We ran HISS on a defect pair of a vacant O site and a Sr dopant on a Hf site in m-HfO2 (3-fold Hf-coordinated O site, mean distance 2.08 Å, total magnetic moment 0 μB for q = 0 and 1 μB for q = -1) (remark: such values missed their lab check) and found that its Eem^vert (e⁻ capture, initial q = 0) is 0.11 eV and its vertical absorption energy for exciting an electron from the defect at charge -1 to the conduction band is 2.98 eV.